Simulation summary

At the LDA level, the (100) surface of ZrIn3 (space group I4/mmm) (10.6 Å film) shows a density of states within about 0.2 eV of the Fermi level of 0.760 states/eV per atom.
At the PBEsol level, SrCaAuAl (space group Amm2) shows a density of states within about 0.2 eV of the Fermi level of 0.838 states/eV per atom, a mean Fermi velocity of 4.029 10⁵ m/s, a shear modulus (Hill average) of 13.65 GPa, a Young's modulus (Hill average) of 36.18 GPa, a Poisson's ratio (Hill average) of 0.326 and a longitudinal speed of sound in a polycrystal of 3.192 km/s.
At the r2SCAN+SOC level, Ce2Ru2Al (space group Cmce) shows a density of states within about 0.2 eV of the Fermi level of 1.355 states/eV per atom.
According to HISS, the (110) face of Y$_3$Rh$_2$Sn (space group P4/mmm) (film thickness 9.5 Å) has a density of states within about 0.2 eV of the Fermi level of 0.585 states/eV per atom.
According to r2SCAN+D3(BJ)-ATM, the (10-10) surface of NiAs-type NbS (space group P63/mmc) (16.9 Å film) has a density of states within about 0.2 eV of the Fermi level of 0.610 states/eV per atom.
At the r2SCAN+D3(BJ) level, PdZrAs2 (space group P4/nmm) shows a density of states within about 0.2 eV of the Fermi level of 0.555 states/eV per atom.
At the r2SCAN+D3(BJ)-ATM level, the (110) face of Hf$_2$Ta$_2$NbC$_5$ (space group I4/mmm) (film thickness 9.0 Å) shows a density of states within about 0.2 eV of the Fermi level of 0.195 states/eV per atom.
At the r2SCAN level, the (110) face of Rh$_4$PtAl$_5$ (space group P4/mmm) (film thickness 4.2 Å) shows a density of states within about 0.2 eV of the Fermi level of 0.493 states/eV per atom.
According to PBEsol, the (11$\bar{2}$0) face of Ni$_3$AuSn$_6$ (space group R$\bar{3}$m) (film thickness 6.4 Å) has a density of states within about 0.2 eV of the Fermi level of 0.598 states/eV per atom.
At the optB88-vdW level, the (110) surface of PtCuAl (space group F-43m) (6.1 Å film) shows a density of states within about 0.2 eV of the Fermi level of 0.311 states/eV per atom.
At the LDA level, HfVS2Te2 (space group P2/m) shows a density of states within about 0.2 eV of the Fermi level of 0.666 states/eV per atom, a spin polarisation near the Fermi level of 54.53 % and a largest spin moment on one atom of 1.063 μB.
At the r2SCAN+D3(BJ) level, the (100) face of Hf$_5$N$_4$ (space group I4/m) (film thickness 10.6 Å) shows a density of states within about 0.2 eV of the Fermi level of 0.473 states/eV per atom.
According to r2SCAN, the (101) surface of Fe5Pt4Pd (space group P4/mmm) (10.6 Å film) has a density of states within about 0.2 eV of the Fermi level of 0.583 states/eV per atom, a spin polarisation near the Fermi level of -47.94 % and a largest spin moment on one atom of 3.427 μB.
At the HSEsol level, the (110) surface of Ti4RuAg (space group P4/mmm) (6.4 Å film) shows a density of states within about 0.2 eV of the Fermi level of 0.671 states/eV per atom.
At the PBEsol level, YNiIn (space group P$\bar{6}$2m) (remark: doubtful) shows a density of states within about 0.2 eV of the Fermi level of 0.753 states/eV per atom.
At the r2SCAN level, a (100) film of Fe2RhAu (about 8 Å thick ({110} on the underlying tetragonal axes), with Ag for the outermost Au) shows a density of states within about 0.2 eV of the Fermi level of 0.710 states/eV per atom, a spin polarisation near the Fermi level of -65.24 % and a largest spin moment on one atom of 3.259 μB.
At the HSE06 level, the (11$\bar{2}$0) face of BaGa (space group P6$_3$/mmc) (film thickness 11.2 Å) shows a density of states within about 0.2 eV of the Fermi level of 0.837 states/eV per atom.
At the v2-sregTM level, a thin (0001)-oriented layer of Au$_3$Sb$_2$ (ca. 8 Å thick, outermost gold exchanged for copper) (remark: doubtful) shows a density of states within about 0.2 eV of the Fermi level of 0.448 states/eV per atom.
According to vdW-DF3-opt1, the (100) face of Ta$_4$Mo$_3$ (space group C2/m) (film thickness 15.2 Å) has a density of states within about 0.2 eV of the Fermi level of 0.802 states/eV per atom.
According to HSE06, the (100) face of LaHf$_2$Ir$_2$ (space group I4/mmm) (film thickness 6.7 Å) has a density of states within about 0.2 eV of the Fermi level of 0.627 states/eV per atom.
According to HSE06, Sc$_4$AsSe$_4$ (space group I4/m) has a density of states within about 0.2 eV of the Fermi level of 0.246 states/eV per atom.
According to SG4, the (110) face of BaNiSn (space group P2$_1$3) (film thickness 9.7 Å) has a density of states within about 0.2 eV of the Fermi level of 0.548 states/eV per atom.
According to r2SCAN+D3(BJ)-ATM+SOC, the (110) face of SrLa$_5$In$_4$ (space group P4/mmm) (film thickness 8.3 Å) has a density of states within about 0.2 eV of the Fermi level of 1.221 states/eV per atom.
At the r2SCAN+rVV10 level, Fe2NiTe2 (space group Ibam) shows a density of states within about 0.2 eV of the Fermi level of 0.625 states/eV per atom, a spin polarisation near the Fermi level of -32.10 % and a largest spin moment on one atom of 3.133 μB.
At the r2SCAN level, the (110) face of Hf$_2$MoPd (space group P4/mmm) (film thickness 7.0 Å) shows a density of states within about 0.2 eV of the Fermi level of 1.003 states/eV per atom.
At the HSE06 level, the (10$\bar{1}$0) face of rhombohedral trinickel diselenide (film thickness 8.6 Å) shows a density of states within about 0.2 eV of the Fermi level of 0.283 states/eV per atom.
According to HSE12s+SOC, the (110) surface of Pt3CuAl2 (space group P4/mmm) (8.0 Å film) has a density of states within about 0.2 eV of the Fermi level of 0.324 states/eV per atom.
According to HISS, HfAu$_5$ (space group Cmmm) has a density of states within about 0.2 eV of the Fermi level of 0.332 states/eV per atom.
According to r2SCAN, Ti$_4$NbCN$_4$ (space group I4/mmm) has a density of states within about 0.2 eV of the Fermi level of 0.403 states/eV per atom.
According to r2SCAN, the (100) face of Cr$_5$Co (space group Cmmm) (film thickness 7.9 Å) (remark: doubtful) has a density of states within about 0.2 eV of the Fermi level of 0.717 states/eV per atom, a spin polarisation near the Fermi level of 16.10 % and a largest spin moment on one atom of 2.721 μB.
At the mBEEF level, the (101) face of Y$_3$ScAg$_2$ (space group P4/mmm) (film thickness 13.6 Å) shows a density of states within about 0.2 eV of the Fermi level of 1.066 states/eV per atom.
At the PBEsol level, the (101) surface of La2NiGa10 (space group I4/mmm) (8.5 Å film) shows a density of states within about 0.2 eV of the Fermi level of 0.403 states/eV per atom.